NbRuAu in Cmcm, No. 63, neutral Au antisite on the Nb site (Au_Nb), 36-atom cell, from the pure elements; HSE06 hybrid DFT (remark: doubtful: it includes the strain energy of another functional's geometry); formation energy E_f 1.26 eV
Hf2TaS2Se4 in P3m1, No. 156, neutral Se-site vacancy (V_Se) (site 4 of 4), 36-atom cell, from the pure elements; PET-OMat-S (machine-learned potential) (remark: doubtful: it includes the strain energy of another functional's geometry); formation energy E_f 2.07 eV
PtNi6Ge in P-6m2, No. 187, neutral Ni-site vacancy (V_Ni) (site 1 of 2), 24-atom cell, from the pure elements; HSE06 hybrid DFT (remark: doubtful: it includes the strain energy of another functional's geometry); formation energy E_f 0.76 eV
Sc2FeAu in P4/mmm, No. 123, neutral Au antisite on the Fe site (Au_Fe), 32-atom cell, from the pure elements; HSE06 hybrid DFT (remark: doubtful: it includes the strain energy of another functional's geometry); formation energy E_f -1.64 eV
ordered Ba0.75Sr0.25Mg2 in P3m1, No. 156, neutral Sr antisite on the Ba site (Sr_Ba) (next to 1 Ba, 12 Mg and 3 Sr), 36-atom cell, from the pure elements; DFT (PBEsol); formation energy E_f -0.01 eV
Pb4Cd3S7 in Cm, No. 8, neutral Cd antisite on the Pb site (Cd_Pb) (site 3 of 4), 42-atom cell, from the pure elements; DFT (PBEsol); formation energy E_f 0.06 eV
LaAgGeTe3 in P21/m, No. 11, neutral Te-site vacancy (V_Te) (next to 1 Ag, 2 Ge and 3 La), 24-atom cell, from the pure elements; PET-OMat-S (machine-learned potential); formation energy E_f 2.16 eV
Zn7S4Te3 in R3m, No. 160, neutral Zn-site vacancy (V_Zn) (site 3 of 7), 42-atom cell, from the pure elements; r2SCAN meta-GGA; formation energy E_f 3.84 eV